an unsupported (100) nanosheet comprising 8 cationic layers of orthorhombic Pca21-HfO₂ (polar axis c, bare) was studied in one-shot HSE06 on r2SCAN+rVV10 orbitals and geometries (remark: not checked against measurements; the k-mesh can miss a band edge), where its mean IE of the two faces equals 8.44 eV, its depth of the conduction band minimum below the vacuum level, averaged over both faces equals 2.91 eV and its theoretical band gap (counting any surface states) equals 5.5 eV.
an unsupported (101) nanosheet comprising 8 cationic layers of orthorhombic Pca21-Hf₀.₅Zr₀.₅O₂ (polar axis c, Hf and Zr in alternate planes, with 3 H2O taken up on each face per 37 Å² cell) was studied in r2SCAN+rVV10 (remark: the same calculation in HSE06 missed its lab check; it may have no barrier to the lower form; sensitive to the arrangement of H; only metastable; the k-mesh can miss a band edge), where its E_vac − E_VBM(bulk) at the positive polar surface equals 4.61 eV and its bulk-referenced ionization potential of the negatively polarized surface equals 7.46 eV.
Within one-shot HSE06 on r2SCAN+rVV10 orbitals and geometries, an isolated slab with 8 metal-atom layers built from bulk P21/c ZrO₂ in the (011) orientation (with 3 × (O replaced by 2 F) on each face per 38 Å² cell) (remark: this method missed its lab check; the k-mesh can miss a band edge) is found to have an IP (bulk VBM, average of both sides) of 10.37 eV.